{"formula": "monoclinic SbTeSe4", "sg": "C2/c, #15", "xc": "OFR2", "remark": "doubtful: it includes the strain energy of another functional's geometry", "formation energy per atom [eV per atom]": -0.09}
{"formula": "orthorhombic MgAl2Se4", "sg": "Ama2, #40", "xc": "r2SCAN0", "remark": "doubtful: it includes the strain energy of another functional's geometry", "ΔE relative to the I-4 configuration [meV per atom]": 40.97}
{"formula": "orthorhombic Ta3Nb3W4Mo4", "sg": "Amm2, #38", "case": "Amm2 ordered phase, 33% dissimilar pairs", "xc": "HSE06", "remark": "doubtful: it includes the strain energy of another functional's geometry", "formation energy per atom [eV per atom]": -0.06}
{"formula": "rhombohedral KGdSSe", "sg": "R3m, #160", "case": "lattice parameters set to KLaSSe values", "xc": "HSE06", "magnetic moment per atom [μB/atom]": 1.75}